Within GGA-PBE, Sr3CdFe2O6 [C2/m] (-1.6% (100) biaxial strain) is found to have a longest Sr bond length in the first coordination shell of 2.743 Å and an out-of-plane strain ε_⊥ for the (100) orientation of 1.291 %.
CdV2P2O10 [Fdd2] was studied in PBE+U, where its E_f equals -2.49 eV/atom.
Within GGA-PBE, CoCrO4 [Cmcm] (+0.8% (010) biaxial strain) is found to have a max. atomic spin moment m_s of 2.428 μB, a strain energy per atom of 0.885 meV atom⁻¹ and an average in-plane stress (tensile positive) of 1.292 GPa.
GeC [P3m1] was studied in GFN1-xTB (tight binding), where its mean atomic volume equals 12.4 Å^3/atom.